Computed values

Li2TaNbO4 [P-6m2, No. 187] by r²SCAN → magnetization M 0.0 Bohr magnetons per atom
Ca7CuMg16F48(110) surface [C2/m, No. 12] by r²SCAN → surface energy 0.8 J/m²
KSr2Ti3ON5 [P4/nmm] by r²SCAN → theoretical band gap 1.0 eV
ZrCu2Zn(210) surface [Fm-3m, No. 225] by r²SCAN → surface energy 2.0 J/m²
NaPb2BiS4 [P2/m, No. 10], neutral Pb vacancy (V_Pb), in the lead-rich limit by r²SCAN+rVV10 → E_form 1.9 eV
pyrite-type GeN2 by r²SCAN (remark: no self-trapped carrier was found) → hole self-trapping energy 0.00 eV
HfTi3N2(031) surface [Amm2, No. 38] by r²SCAN+rVV10 → surface energy 2.5 J/m²
CsTbTeCl2 [Pnma, No. 62] by r²SCAN+rVV10 → electron density-of-states effective mass 1.22 mₑ, hole density-of-states effective mass 2.48 mₑ, minimum energy separation to the next conduction band for states near the CBM 0.00 eV, smallest principal value of the conduction-band effective mass tensor 0.33 mₑ, maximum directional electron effective mass 5.80 mₑ, absolute CBM offset between spin channels 0.00 eV
KHf2Se4 [P21/m, No. 11] by r²SCAN+rVV10 → formation energy -1.6 eV atom⁻¹
GeS2 (germanium(IV) sulfide) [I-42d, No. 122], (100)-oriented surface by r²SCAN → surface energy 0.5 J/m²
Ti5Al7 [C2/m, No. 12] by r²SCAN → formation energy -0.4 eV atom⁻¹
B2O3 [Pbcn] by r²SCAN → formation energy -2.5 eV atom⁻¹; vs observed: B2O3 (phase not stated): formation enthalpy -1263.6 kJ/mol (298 K)